DFT results

Task: estimate the PBEsol on HSE06 geometries result for a Ge_Al-C_N pair in AlN (charge -1, spin 1/2, about Cs symmetry, nucleus: Al with 4 N at 1.86 to 1.92 Å, 3.15 Å from the atom with the most spin) (remark: this charge is never the stable one; the isotropic part lacks core polarization).
Answer: isotropic ²⁷Al hyperfine coupling a 17.5 MHz and axial ²⁷Al hyperfine coupling b (A∥ = a + 2b) 1.43 MHz

Q: What does DD-PBE0 on HSE06 geometries give for a N_O-Ge_Al pair in sapphire (Al2O3) (charge +1, spin 1/2, about C1 symmetry, nucleus: Al with 5 O at 1.82 to 1.98 Å and 1 N at 2.05 Å, 2.05 Å from the atom with the most spin) (remark: the isotropic part lacks core polarization)?
A: The isotropic ²⁷Al hyperfine coupling a is -4.62 MHz and the axial ²⁷Al hyperfine coupling b (A∥ = a + 2b) is 2.67 MHz.